Ca6Ag5Ga (Cmmm) by r2SCAN -> volume 25 Å³/atom
Ba2Fe2N3 (Cmce) by r2SCAN -> D(EF) 0.32 per eV per atom